formula & case & functional & remark & result \\
\hline
a-In–Ga–Zn–O with cation ratio In:Ga:Zn = 5:1:3 & O atom (bonded to 2 In and 1 Ga at 1.87 to 2.11 Å), quenched, defect-free, sample ID 5 & DFT (r2SCAN) & such values missed their lab check; a learned potential made the glass & C_Q(¹⁷O) 5.71 MHz; EFG asymmetry parameter η 0.15 \\
amorphous Ga2O3 & O atom (bonded to 3 Ga at 1.83 to 2.00 Å) (the lower in coupling of 2 such), quenched, defect-free, sample ID 7 & HSE06 on r2SCAN geometries & such values missed their lab check; a learned potential made the glass; the sign means little, as η is near 1 & C_Q(¹⁷O) 4.35 MHz \\
bare amorphous Al2O3 substrate & C atom (bonded to H and 2 C; C-C 1.39 Å) of intact adsorbed pyridine, coverage 0.90 × 10¹⁴ cm⁻² & r2SCAN ΔSCF on r2SCAN+rVV10 geometries & not checked against measurements; one small patch, and a learned potential made the glass; a bond of the surface opens; less sure, as electrons probably drifted into a level that the hole pulls down & core-level C 1s binding-energy shift (relative to C bonded to H and 2 C in gaseous pyridine, 1.39 and 1.39 Å from its heavy neighbours) 1.40 eV; final-state (screening) part of the C 1s shift (relative to C bonded to H and 2 C in gaseous pyridine, 1.39 and 1.39 Å from its heavy neighbours) -0.86 eV \\
gaseous Ir(CO)(N2) & name: carbonyl(dinitrogen)iridium & G0W0@ωB97X-D3(BJ)//ωB97X-D3(BJ) & not checked against measurements & negative of the energy of occupied level 1 relative to vacuum, counted from the highest, degenerate levels grouped 8.0 eV; negative of the energy of occupied level 2 relative to vacuum, counted from the highest, degenerate levels grouped 8.5 eV; negative of the energy of occupied level 3 relative to vacuum, counted from the highest, degenerate levels grouped 8.8 eV; negative of the energy of occupied level 4 relative to vacuum, counted from the highest, degenerate levels grouped 8.9 eV; negative of the energy of occupied level 5 relative to vacuum, counted from the highest, degenerate levels grouped 9.2 eV; negative of the energy of occupied level 6 relative to vacuum, counted from the highest, degenerate levels grouped 9.6 eV \\